{"formula": "GaIrMg2Ba", "sg": "P4/mmm, no. 123", "xc": "DFT-r2SCAN", "mean Bader atomic volume of barium [Å³]": 30.8, "mean Bader atomic volume of magnesium [Å³]": 10.0, "mean Bader atomic volume of iridium [Å³]": 50.4, "mean Bader atomic volume of gallium [Å³]": 24.6}